Computed values

α-cristobalite SiO2(101) surface with 4.9 single silanols/nm², etch step (*O)Si(CH3)3 + HF(g) + H2O(g) → *OH + H2O(g) + SiF(CH3)3(g) (HF breaking the last Si-O back bond, with H2O as the proton's relay), supercell cross-section 1.63 nm² by transition-state theory on HSE06-D3(BJ)//r2SCAN+rVV10 (remark: r2SCAN+rVV10 missed its lab check on barriers) → log10 of the rate constant in s⁻¹ for reaction from the adsorbed state at 25 °C -14.8, log10 of the rate constant in s⁻¹ for reaction from the adsorbed state at 250 °C -3.4, log10 of the rate constant in s⁻¹ for reaction from the adsorbed state at 600 °C 2.7